- α-cristobalite SiO2(101) with 4.9 single silanols per nm², band of the bend of OH bonded to Sn (the lower in wavenumber of 2 such; 2 modes per cell) at the reacting site before the step Sn-O-H* + HfCl4 → Sn-O-HfCl3* + HCl (earlier: SnCl4 binds at O-H and loses Cl as HCl, then H2O replaces the grafted group's Cl with OH, releasing HCl (three times)), 1.6 nm² cell: rev-vdW-DF2 (remark: such values missed their lab check in r2SCAN+rVV10) mean harmonic wavenumber weighted by IR intensity 869 1/cm
- bare buckled-dimer Si(100)-p(2×2) surface, band of the rock of CH3 bonded to N (mixed with the bend of CH bonded to two C and Hf; antisymmetric N-C stretch of CH3 bonded to N; the 2nd highest in wavenumber of 3 such; 8 modes per cell) at the reacting site after the step HfCp(NMe2)3 → Hf(C5H5)(NMe2)2* + NMe2*, lateral cell size 1.2 nm²: r2SCAN+rVV10 (remark: the product may have lower forms) mean harmonic wavenumber weighted by IR intensity 1125 1/cm, ν̃_harm with H replaced by ²H 987 1/cm
- (-111) facet of monoclinic HfO2 hydroxylated to 2.3 terminal and 2.3 bridging OH sites per nm², band of the umbrella of CH3 bonded to C (one mode per cell) at the reacting site after the step O-H* + Si(nPr)Cl3 → O-Si(nPr)Cl2* + HCl, lateral cell size 1.3 nm²: r2SCAN+rVV10 (remark: such values missed their lab check in r2SCAN+rVV10; the product may have lower forms) ω_harm 1391 1/cm
- clean Ru(0001), band of the twist of CH2 bonded to C and three Ru (one mode per cell) at the reacting site before the step ZnEt* → Zn* + Et* (earlier: ZnEt2 dissociates at its bond to Et), lateral cell size 1.0 nm²: DFT (PBEsol) (remark: such values missed their lab check in r2SCAN+rVV10) ω_harm 1380 1/cm